DFT results

Compound & Symmetry & Method & Electronic permittivity by r2SCAN \\
\hline
K2CuAuCl6 & C2/m & r²SCAN & 19.39 \\
Bi2TeO6 & Cmce & r²SCAN & 5.42 \\
BiF3 & R-3 & r²SCAN & 2.25 \\
ScAlO3 & R3c & r²SCAN & 3.90 \\
Zr3Rh2IrBi3 & Imm2 & r²SCAN & 17.27 \\
Li6OF4 & R-3m & r²SCAN & 2.08 \\
Si9O16(OH)4 & C2 & r²SCAN & 2.34 \\
Rb2TiSb2S6 & P-1 & r²SCAN & 9.95 \\
RbAuC2 & P4/mmm & r²SCAN & 3.75 \\
Hf2TeO6 & C2/c & r²SCAN & 4.95 \\
Mg3B2N4 & Ibam & r²SCAN & 2.96 \\
BaB2O3F2 & P21 & r²SCAN & 2.69 \\
TlBSe3 & Cc & r²SCAN & 7.21 \\
Ra2BaI6 & P-3m1 & r²SCAN & 3.51 \\
NaTl2LuF6 & I4/m & r²SCAN & 2.73 \\
Cu2N2ICl & Pmn21 & r²SCAN & 4.02 \\